At the WC level, KCuO in I4/mmm shows a calculated bandgap of 1.17 eV.
According to MACE-MPA-0 (machine-learned potential), TaMo$_{2}$Si$_{2}$C$_{5}$ in P3m1, no. 156 has a lowest optical-branch frequency at the BZ center (negative for an imaginary mode) of -101.0 cm-1.